Computed values

Q: What does r2SCAN+rVV10 give for PbSnGe$_{2}$Te$_{4}$ [Cm, No. 8]?
A: The bulk modulus is 35 GPa.

Q: What does r2SCAN give for the Fe$_{2}$Co$_{7}$Al$_{2}$B$_{8}$ (010) surface [Immm, No. 71]?
A: The surface energy is 2.17 J/m2.

Task: estimate the r2SCAN result for SiTe2 [I-42d].
Answer: shear modulus 11 GPa and Young's modulus 28 GPa

Task: estimate the r2SCAN+rVV10 result for GaHfN$_{2}$ [P3m1, No. 156].
Answer: net moment 0.00 μB/atom

Q: What does HSE06, intrinsic part, bands filled at 300 K give for PbIn$_{4}$Te$_{3}$ [I4/mcm, No. 140]?
A: The spin Hall conductivity in HSE06 is 46 ħ/e S/cm and the spin Hall conductivity in HSE06 with the spin along its own flow is 38 ħ/e S/cm.

Q: What does r2SCAN+rVV10 give for HgInPSe [R3m, No. 160]?
A: The shear modulus is 23 GPa and the Young's modulus is 61 GPa.

Task: estimate the HSE06 result for ZnPtO2 [P-4m2].
Answer: net moment 0.00 μB/atom

Task: estimate the r2SCAN result for Ti$_{2}$Re [I4/mmm, No. 139].
Answer: largest atomic moment 0.49 μB, magnetisation 0.31 T, size of the spin polarisation at Fermi level 30 % and lead of parallel spins over the best other order 6 meV per magnetic atom

Task: estimate the r2SCAN+rVV10 result for PbGe$_{3}$Te$_{4}$ [R3m, No. 160].
Answer: energy of formation -0.11 eV/atom

Task: estimate the r2SCAN+U result for V2W2O11 [P21/c].
Answer: density 5.08 g/cm³ and energy above competing phases 27 meV/atom

Q: What does r2SCAN+rVV10 give for the (0001) surface of Mo4BS8Br3 [P-6]?
A: The surface energy is 0.13 J/m2.

Q: What does r2SCAN+rVV10 give for TiWO4 [P21/c]?
A: The energy of formation is -2.74 eV/atom.

Q: What does r2SCAN give for MgAlIrS$_{4}$ [Imma, No. 74]?
A: The shear modulus is 48 GPa and the Young's modulus is 124 GPa.

Task: estimate the r2SCAN result for LaYSn$_{2}$O$_{7}$ [Imma, No. 74].
Answer: bulk modulus 179 GPa

Q: What does PBEsol give for NbMoSi [Fmmm]?
A: The net moment is 0.00 μB/atom.

Q: What does r2SCAN give for Sc2Si4O11 [C2/c]?
A: The volume is 11.4 Å³/atom.